compound  symmetry  system  theory  remark  net spin on the atom (in its Voronoi cell) [electrons]
diamond cubic Si  Fd-3m  interstitial Ta, charge +1, spin 1, about C3v symmetry, nucleus: Si with 4 Si at 2.33 to 2.46 Å and 1 Ta at 2.44 Å, 2.44 Å from the atom with the most spin  PBEsol on HSE06 geometries  the ground state is unsure; sensitive to the k-mesh  0.041